{"formula": "(100)-oriented tetragonal Ag₂Pd₅La surface", "sg": "I4/mmm", "case": "8.3 Å thick", "xc": "AM05", "calculated Eg [eV]": 0.00}